PBEsol on HSE06 geometries run on hexagonal boron nitride, nitrogen antisite on the boron site, at the measured lattice, charge -1, spin 1/2, about Cs symmetry, nucleus: N with 2 N at 1.42 Å, part of the defect and with the most spin (remark: a lower, rearranged state exists) finished: isotropic ¹⁴N hyperfine coupling a = 35.6 MHz, axial ¹⁴N hyperfine coupling b (A∥ = a + 2b) = 30.9 MHz, quadrupole coupling eQVzz/h of ¹⁴N = 4.67 MHz, net spin on the atom (in its Voronoi cell) = 0.516 electrons
optB86b-vdW on r2SCAN geometries run on platinum dialuminide (PtAl₂) (space group No. 225), Nb dissolved, rich limits set by the pure elements or spontaneous vacancies, ignoring other compounds (remark: the same calculation in r2SCAN missed its lab check) finished: equilibrium activation energy of diffusion by Al vacancies, from its most stable site (Pt-rich) = 2.05 eV, equilibrium activation energy of diffusion by Al vacancies, from its most stable site (Al-rich) = 3.38 eV
optB88-vdW//rev-vdW-DF2 run on SiHBr₃ adsorbed on silicon-terminated ZrSi₂(021) (lattice axes c < a < b) (remark: the same calculation in rev-vdW-DF2 missed its lab check) finished: adsorption energy (negative if bound) = -0.59 eV, formation energy (against HBr(g), SiH4(g) and H2(g)) = -2.95 eV
r²SCAN run on rutile GeO₂ (P42/mnm) containing 7.5×10²⁰ cm⁻³ substitutional Si on Ge sites (2.08% site fraction), periodic array of neutral dopants, at the undoped r2SCAN lattice (remark: not checked against measurements) finished: mean linear lattice strain if the cell were freed = -0.118 %, lattice strain along c if the cell were freed = -0.147 %, lattice strain perpendicular to c if the cell were freed = -0.104 %, linear lattice strain per dopant density = -1.58 Å³, calculated change in the band gap from the dopants' lattice strain alone = 0.051 eV
HSE06 run on α-alumina (space group No. 167), calcium atom occupying an aluminum lattice site, charge +2, spin 3/2, about C3 symmetry, nucleus: Al with 6 O at 1.80 to 2.04 Å, 2.0 Å from the atom with the most spin, mean of 3 alike (remark: the ground state is unsure; the isotropic part lacks core polarization) finished: isotropic ²⁷Al hyperfine coupling a = -5.16 MHz, axial ²⁷Al hyperfine coupling b (A∥ = a + 2b) = -0.22 MHz
r2SCAN on r2SCAN+rVV10 geometries run on amorphous GeS2, reaction S-S + HCl → S-Cl + H-S of one molecule with one S-S bond, at one 2.06 Å bond picked as typical, with the attacked S bonded to 1 S and 1 Ge, and the leaving S to 1 S and 1 Ge at an angle of 100° to the bond (remark: the same calculation in r2SCAN+rVV10 missed its lab check on reaction energies; a learned potential made the glass; the molecule splits at another bond first) finished: reaction energy (from the free gas and the empty glass, negative if favourable) = 1.06 eV
DD-PBE0 on HSE06 geometries run on silicon (Si), complex formed by substitutional gallium and substitutional gold, charge -1, spin 1/2, about Cs symmetry, nucleus: Ga with 3 Si at 2.39 Å and 1 Au at 2.65 Å, part of the defect, 3.89 Å from the atom with the most spin finished: net spin on the atom (in its Voronoi cell) = 0.011 electrons
rev-vdW-DF2 run on Al(CH₃)I(ads) → Al(CH₃)(ads) + I(ads) on Al/Cu-terminated η2-CuAl(001) in the b < c < a axis setting (remark: the saddle has no imaginary mode on a rigid slab) finished: Al-I distance in the transition state (breaking bond) = 3.42 Å, zero-point correction to the forward barrier = -0.01 eV
HSE06 run on tetragonal rutile tin dioxide, complex formed by a tantalum atom occupying a tin lattice site and an aluminum atom occupying a tin lattice site, charge +1, spin 1/2, about Cs symmetry, nucleus: Sn with 6 O at 2.01 to 2.21 Å, 2.21 Å from the atom with the most spin (remark: the isotropic part lacks core polarization) finished: isotropic ¹¹⁹Sn hyperfine coupling a = 93.8 MHz, axial ¹¹⁹Sn hyperfine coupling b (A∥ = a + 2b) = 4.75 MHz
r2SCAN on HSE06 geometries run on β-gallium oxide (space group No. 12), complex formed by a titanium atom occupying a gallium lattice site and a silicon atom occupying a gallium lattice site, charge +1, spin 1/2, on the Ga site with 4 O at a mean 1.84 Å and the Ga site with 6 O at a mean 2.00 Å, about Cs symmetry, nucleus: O with 2 Ga at 1.85 Å and 1 Ti at 1.96 Å, 1.96 Å from the atom with the most spin finished: quadrupole coupling eQVzz/h of ¹⁷O = 4.93 MHz, net spin on the atom (in its Voronoi cell) = -0.007 electrons
r2SCAN molecular dynamics run on initially clean Ge(100)-p(2×2) (asymmetric dimers) with 12.5 Br/nm² added, recoil ejection of GeBr2 from the surface, kick along the outward normal to the group GeBr2 as a whole, which has 2 Ge-Ge bonds to the surface and whose Ge lies 1.57 Å below the highest atom, 1.28 nm² cell at 0 K, one trajectory after a recoil of 3.29 eV finished: gain in potential energy (at 33.32 fs) = 0.56 eV, gain in potential energy (at 68.79 fs) = 1.27 eV, gain in potential energy (at 116.79 fs) = 1.93 eV, gain in potential energy (at 176.79 fs) = 2.15 eV, gain in potential energy (at 248.79 fs) = 2.33 eV, gain in potential energy (at 326.79 fs) = 2.46 eV
rev-vdW-DF2 run on reaction MoH2Cp2* → MoHCp2* + H* on Si-terminated tetragonal MoSi2(112) precovered with 15.7 Si per nm², 1.65 nm² cell (remark: the surface itself rearranges; the layer rearranges into a lower form than its reference; the search may have missed a lower arrangement of the layer; the layer is metastable) finished: magnitude of the transition state's imaginary frequency (rigid slab) = 792 cm-1, net Bader charge on the adsorbate in the transition state = -0.03 e
r²SCAN run on rhombohedral lanthanum aluminate (space group No. 167), interstitial palladium atom finished: Bader charge of the Pd atom (defect charge +2) = 0.77 e, Bader charge of the Pd atom (defect charge +1) = 0.48 e, Bader charge of the Pd atom (defect charge 0) = 0.09 e
rev-vdW-DF2 run on reaction CCHCC* → CHCC* + C* on Al/Cu-terminated θ-CuAl₂(101) (remark: the surface itself rearranges) finished: C-C distance in the transition state (breaking bond) = 2.23 Å, magnitude of the transition state's imaginary frequency (rigid slab) = 305 cm-1, net Bader charge on the adsorbate in the transition state = -4.24 e, zero-point correction to the forward barrier = -0.07 eV
HSE06 on r2SCAN+rVV10 geometries run on HfO₂, antipolar o-phase (Pbca), Mg on 3.12% of cation sites, 1.56% of O sites vacant for charge compensation and another 1.56% of O sites vacant without compensation, stress-free, one quasi-random Hf31MgO62 cell (remark: not checked against measurements) finished: calculated band gap (counting any defect levels) = 2.66 eV
RPBE//r2SCAN+rVV10 run on initially bare Ag(111), after adsorbing 6.9 F per nm², reaction F(g) → F(surface), 0.86 nm² cell (remark: r2SCAN+rVV10 missed its lab check) finished: mean reaction energy (from zero up to this coverage) = -3.04 eV
r2SCAN+rVV10 run on freestanding (0001)-oriented film of wurtzite ZnO (P63mc, 7 cation layers thick), 2×2 cell, with 2 × (OH⁻ added on the positive face and H⁺ added on the negative face), doped with 1 In for Zn and 1 N for O per 36 Å² cell, dopants in the outermost cation layer at the polarization's negative face (remark: not checked against measurements; sensitive to the arrangement of H; the k-mesh can miss a band edge) finished: ionisation energy (polarization's positive face) = 4.26 eV, ionisation energy (polarization's negative face) = 5.07 eV, electron affinity (polarization's positive face) = 3.00 eV, electron affinity (polarization's negative face) = 3.81 eV, calculated band gap (counting any surface states) = 1.26 eV
PBEsol on HSE06 geometries run on 3C-silicon carbide (space group No. 216), iron atom occupying a silicon lattice site, 3C polytype, charge 0, spin 2, about C3v symmetry, nucleus: Si with 4 C at 1.88 to 1.90 Å, 3.09 Å from the atom with the most spin, mean of 3 alike (remark: may be spin-contaminated; the isotropic part lacks core polarization) finished: isotropic ²⁹Si hyperfine coupling a = -7.46 MHz, axial ²⁹Si hyperfine coupling b (A∥ = a + 2b) = -0.83 MHz
CCSD(T)//ωB97X-D3(BJ) run on Ta(NH₂)₄ + NH₂ dissociation channel of the isolated Ta(NH₂)₅ molecule (remark: not checked against measurements) finished: bond dissociation energy at 0 K = 3.64 eV
rev-vdW-DF2//r2SCAN+rVV10 run on clean AlN(0001̄)-(2×2) with Al adatoms, reaction Al(CH3)3(g) → Al(CH3)2* + CH3* (dissociative adsorption; Al(CH3)2 goes to the N rest atom and CH3 to the Al adatom) at an adatom and the nearest rest atom (bare Al and bare N), 1.00 nm² cell (remark: r2SCAN+rVV10 missed its lab check on barriers) finished: activation barrier (from the adsorbed state) = 0.08 eV, transition-state energy (relative to the separated reactants) = -3.05 eV
HSE06 run on near-interface Ga dangling bond (3 × N back bonds) with SH added, SiO₂ on polar GaN faces, 0.7 Å into the GaN from interface 1, the Ga face, (0001), of GaN against SiO2 (remark: one site in one model; the site was built around H, so may be tight; a lower structure may be missing; the passivant also bonds to other atoms; its depth differs with its charge; not checked against measurements) finished: binding energy (positive if bound) relative to a free SH radical (charge 0 before and after) = 3.00 eV, binding energy (positive if bound) relative to a free SH radical (Fermi level at mid-gap of GaN) = 1.60 eV, binding energy (positive if bound) relative to a free SH radical (Fermi level at the CBM of GaN) = 3.00 eV
r2SCAN+rVV10//rev-vdW-DF2 run on H₂O adsorbed on the (0001) surface of ruthenium precovered with 0.6 p-cymene per nm², 1.59 nm² cell, cymene: p-cymene (remark: the same calculation in rev-vdW-DF2 missed its lab check on clean surfaces) finished: adsorption energy (negative if bound) = -0.67 eV
rev-vdW-DF2//r2SCAN+rVV10 run on initially bare ZrN(100), after adsorbing 19.1 O per nm², reaction 1/2 O2(g) → O(surface), 0.84 nm² cell (remark: not checked against measurements; a rebuilt layer, which a real surface needn't reach; the slab may be too thin) finished: mean reaction energy (from zero up to this coverage) = -3.41 eV, mean reaction energy (from 14.3 per nm² up to this coverage) = -2.91 eV
B3LYP-D4/C-PCM run on third TS in the aqueous-phase V-O bond cleavage of VO(OH)₂-OVO(OH)₂ (a cluster model of V₂O₅) by H₂O₂ without breaking its O-O bond, 3 further explicit waters, etchant at 1 mol/L, a path on which the metal first binds the new group; at this point: H transfer finished: V-O distance (bond to the leaving group) = 1.807 Å, magnitude of the imaginary frequency = 99 cm-1
LAK on r2SCAN geometries run on amorphous In-Ga-Zn oxide (In:Ga:Zn = 1:2:1), O atom (bonded to 2 In and 2 Ga; 3.42 Å from the defect) at an O vacancy (charge +2; the missing O was bonded to 1 In, 1 Ga and 2 Zn; nearest metals Ga at 2.5 Å, In at 2.6 Å, Zn at 2.6 Å, Zn at 3.4 Å and Ga at 3.5 Å) (remark: such values missed their lab check; a learned potential made the glass; the sign means little, as η is near 1) finished: quadrupole coupling C_Q of ¹⁷O = 2.11 MHz
r²SCAN run on alpha-quartz silica, complex formed by a zirconium atom occupying a silicon lattice site and a sulfur atom occupying an oxygen lattice site, net spin 1 μB at charge -1 and 0 μB at charge -2 (remark: it has rearranged away from the named sites; this method missed its lab check) finished: transition level above valence band (-1/-2) = 6.27 eV, transition level below conduction band (-1/-2) = 0.33 eV
r²SCAN run on CuAu-I ordered InGaAs2 (space group P-4m2), In on As's site, In and Ga in alternate (001) planes (the real alloy is mostly random), charge +2, atom: As with 2 Ga at 2.50 to 2.51 Å and 2 In at 2.62 to 2.69 Å, 4.1 Å from the defect (remark: the ground state's spin is unsure) finished: Bader charge of As (ground state) = -0.66 e, change in the Bader charge of As (from the perfect crystal) = 0.03 e
rev-vdW-DF2 run on AlCl4 adsorbed on Al-terminated D023-ZrAl3(110) (remark: this method missed its lab check) finished: formation energy (against Al(s), HCl(g) and H2(g)) = -6.63 eV
ωB97M-V/SMD//B3LYP-D4 run on the aqueous cleavage of the Hf-O bond of Hf(OSiH3)2(OH)-OSiH3 (a cluster model of a silicate of Hf) by HCl, 3 further explicit waters, etchant at 1 mol/L, its parts already together, a path on which the metal first binds the new group (remark: this method missed its lab check; the change with temperature is unreliable; the metal has fewer neighbors than in many solids, so may react far more easily than its film; the metal may hold too few waters; ωB97M-V's barriers on metals are below measured ones; forms with a further bridge, which can be much lower, were left out) finished: Gibbs energy barrier at 80 °C (largest rise from the reactants or any minimum reached first) = 63.8 kJ/mol, log10 of the Eyring rate per bond in s⁻¹ (80 °C, 1 mol/L of preassociated etchant) = 3.4
PBE0-D3(BJ)//ωB97X-D3(BJ) run on gas-phase protolysis Ru(C2H5)Cp(CO)2 + HBr → RuCpBr(CO)2 + C2H6 (remark: the same calculation in ωB97M-V missed its lab check on activation energies) finished: transition-state enthalpy at 298 K (relative to the separated reactants, singlet path, step 2 of 2) = 39.7 kJ/mol
G0W0@ωB97X-D3(BJ)//ωB97X-D3(BJ) run on gaseous Pd(OH)2, name: dihydroxopalladium (remark: not checked against measurements) finished: binding energy of occupied level 7 (counted from the highest, with levels of like energy grouped) = 12.0 eV, binding energy of occupied level 8 (counted from the highest, with levels of like energy grouped) = 12.2 eV, binding energy of occupied level 9 (counted from the highest, with levels of like energy grouped) = 13.3 eV, binding energy of occupied level 10 (counted from the highest, with levels of like energy grouped) = 14.2 eV, binding energy of occupied level 11 (counted from the highest, with levels of like energy grouped) = 15.7 eV, binding energy of occupied level 12 (counted from the highest, with levels of like energy grouped) = 17.0 eV
LDA run on polar orthorhombic (Pca21) Hf0.5Zr0.5O2 with La on 6.25% of the cation sites and Ta on 6.25% of the cation sites, (001) film at +2% biaxial strain, one quasi-random Hf14Zr14La2Ta2O64 cell (remark: not checked against measurements) finished: lattice constant a = 5.320 Å, lattice constant b = 5.135 Å, lattice constant c = 4.982 Å